Computed values

r2SCAN predicts that a vacancy on the Ga site near the interface of SiO₂ and GaN (11̄00) (1.5 Å into the GaN from interface 2, at a site bonded to 4 N) (remark: one site in one model; not converged with the cell's size; the same calculation in HSE06 missed its lab check) has a -2/-3 CTL relative to the GaN VBM of 2.14 eV.